Within PBEsol, Ca2AuO2I (R-3m) (+1.5% biaxial strain in the (10-10) plane) is found to have a computed electronic band gap of 1.92 eV.